First-principles data

Calculations on RuCu2Al6 in Cmmm with DFT (PBEsol) yield a density of states within about 0.4 eV of the Fermi energy of 0.438 states/eV per atom.